Simulation summary

crystal; symmetry; system; theory; ionization potential [eV]; measured
Cd₂PI(11-20); R3m; 4.3 Å thick film; DFT-LDA; 5.81; -
γ-GaSe; -; sheet, number of layers: 1; HSE06@PBE; 6.28; GaSe (phase not stated): ionisation energy 5.4 eV